Computed values

compound & symmetry & functional & bulk modulus B0 [GPa] \\
\hline
La3Mg3PdIn2 & No. 189 & r2SCAN meta-GGA & 51 \\
AgSnGe2Te4 & No. 10 & r²SCAN+rVV10 & 57 \\
C16H8O8Th & No. 15 & r²SCAN+rVV10 & 26 \\
Cu2VO3(PO4) & No. 8 & r2SCAN meta-GGA & 68 \\
C16H10 & No. 14 & r²SCAN+rVV10 & 10 \\
Ge2SiAs3 & C2/m & r²SCAN+rVV10 & 33 \\
Pb2Se5 & No. 1 & r²SCAN+rVV10 & 30 \\
Ti4NbCo3 & No. 47 & r2SCAN meta-GGA & 142 \\
RbNa2Fe3(P2O7)2Cl & No. 15 & r²SCAN+U & 64 \\
Cr5Rh6As & No. 71 & r2SCAN meta-GGA & 195 \\
SrCoRhGe2 & No. 119 & r2SCAN meta-GGA & 79 \\
In5As3S3 & No. 25 & r²SCAN+rVV10 & 37 \\